isolated Ru adatom on Ir(110); GGA-PBEsol (remark: functionals disagree on its spin); shortest distance to an Ir atom at the transition state of the lowest-barrier hop: 2.38 angstrom; height above the topmost atom of the clean surface at the saddle point of the lowest-barrier hop: 1.23 angstrom; Bader partial charge at the lowest-barrier hop's transition state: 0.22 e; magnitude of the Hirshfeld atomic spin population N↑ − N↓ of the adatom at the easiest hop's saddle point: 0.00 Bohr magnetons